DFT results

Within GGA-PBE, an Au$_{Ag}$ center (site 1 of 3) in SnCuAg$_2$ [#25] (25% Au substitution) is found to have a DOS within ~0.4 eV of E$_F$ of 0.285 states/eV per atom.

Within GGA-PBE, tau-Co$_{23}$B$_6$ is found to have a DOS within ~0.4 eV of E$_F$ of 1.055 states/eV per atom, a spin polarisation of the electronic states near the Fermi level of -55.27 % and a highest spin magnetic moment among all atomic sites of 1.885 μB.

A Si$_{C}^{×}$ center (next to 3 Ge and 1 Si) in Ge$_3$Si$_3$C$_2$ [#156] (32-atom host supercell) was studied in r²SCAN, where its DOS within ~0.4 eV of E$_F$ equals 0.108 states/eV per atom.

NbTaC [#10] (biaxially strained by +1% in the (001) plane ({10-10} in parent hexagonal indices)) was studied in GGA-PBE, where its DOS within ~0.4 eV of E$_F$ equals 0.377 states/eV per atom.

A Cl$_{Se}$ center (3-fold site) in Co$_3$Cu$_3$S$_4$Se$_2$ [#156] (25% Cl substitution) was studied in rVV10 (remark: doubtful), where its DOS within ~0.4 eV of E$_F$ equals 0.752 states/eV per atom, its spin polarisation of the electronic states near the Fermi level equals -8.04 %, its net spin magnetization integrated over the cell equals 3.493 μB and its highest spin magnetic moment among all atomic sites equals 1.510 μB.

NiPdSi$_2$ [#31] was studied in GGA-PBEsol, where its DOS within ~0.4 eV of E$_F$ equals 0.288 states/eV per atom.

A Sc$_{Co}^{×}$ center in Co$_4$ZrSc [#216] (24-atom host supercell) was studied in LDA, where its DOS within ~0.4 eV of E$_F$ equals 1.192 states/eV per atom.

Within GGA-PBEsol, Sr2HfRuO6 [I4/m] is found to have a DOS within ~0.4 eV of E$_F$ of 0.304 states/eV per atom, a spin polarisation of the electronic states near the Fermi level of -63.16 % and a highest spin magnetic moment among all atomic sites of 1.332 μB.

Within GGA-PBE, an In$_{Mg}$ center in Al$_3$MgB$_8$ [#191] (1 out of 4) (remark: doubtful: the k-mesh, or the interpolation on it, may be too coarse) is found to have a DOS within ~0.4 eV of E$_F$ of 0.119 states/eV per atom.

A C$_{N}$ center (site 1 of 6) in AlGa$_3$N$_3$As [#156] (16.7% C substitution) was studied in LDA, where its DOS within ~0.4 eV of E$_F$ equals 0.126 states/eV per atom.

A Mn$_{Mo}$ center in TaMo$_2$WN$_4$ [#187] (1 out of 8) was studied in r²SCAN, where its DOS within ~0.4 eV of E$_F$ equals 0.295 states/eV per atom, its spin polarisation of the electronic states near the Fermi level equals 0.43 %, its net spin magnetization integrated over the cell equals 2.568 μB and its highest spin magnetic moment among all atomic sites equals 3.583 μB.

A Cl$_{S}$ center (next to 3 Ti) in TiCuNa$_2$S$_4$ [#187] (6.25% Cl substitution) was studied in GGA-PBEsol, where its DOS within ~0.4 eV of E$_F$ equals 0.494 states/eV per atom.

A neutral Si-on-Ru antisite in SrHfRu2Si2 [P4mm] (24-atom cell) was studied in revPBE, where its DOS within ~0.4 eV of E$_F$ equals 0.597 states/eV per atom.

Within LDA, C49 zirconium disilicide is found to have a DOS within ~0.4 eV of E$_F$ of 0.253 states/eV per atom.

An Ag$_{Ir}$ center in SnRh$_2$Ir [#139] (1 out of 8) was studied in GGA-PBEsol, where its DOS within ~0.4 eV of E$_F$ equals 0.853 states/eV per atom.

cubic zirconium carbide was studied in GGA-PBE, where its DOS within ~0.4 eV of E$_F$ equals 0.159 states/eV per atom.

NbTaC$_2$ [#12] was studied in GGA-PBE, where its DOS within ~0.4 eV of E$_F$ equals 0.341 states/eV per atom.

A Sr$_{Ba}$ center in AlBaSi [#187] (1 out of 8) was studied in GGA-PBEsol, where its DOS within ~0.4 eV of E$_F$ equals 0.517 states/eV per atom.

Within GGA-PBEsol, a V$_{C}^{×}$ center in Ti$_3$CN$_2$ [#164] (48-atom host supercell) is found to have a DOS within ~0.4 eV of E$_F$ of 0.359 states/eV per atom.

N substituting for O (next to 1 Hf and 2 Ir) in HfNbIr2O8 [C2/m] (6.25% N) was studied in GGA-PBE, where its DOS within ~0.4 eV of E$_F$ equals 0.268 states/eV per atom.

ZrTiSi2 [P21/m] was studied in GGA-PBEsol, where its DOS within ~0.4 eV of E$_F$ equals 0.371 states/eV per atom, its VRH shear modulus G equals 98.95 GPa, its VRH Young's modulus equals 243.9 GPa and its Poisson's ratio (Hill) equals 0.233.

NbTiCN [#123] was studied in GGA-PBE, where its DOS within ~0.4 eV of E$_F$ equals 0.395 states/eV per atom.

Within r²SCAN+SOC, a Hf$_{Th}$ center in TiThB$_4$ [#65] (1 out of 4) is found to have a DOS within ~0.4 eV of E$_F$ of 0.269 states/eV per atom.

A Co$_{Si}^{×}$ center (6-fold site) in Pt$_3$CoGe$_2$Si$_2$ [#6] (32-atom host supercell) was studied in GGA-PBE, where its DOS within ~0.4 eV of E$_F$ equals 0.394 states/eV per atom, its spin polarisation of the electronic states near the Fermi level equals -23.80 %, its net spin magnetization integrated over the cell equals 2.854 μB and its highest spin magnetic moment among all atomic sites equals 2.010 μB.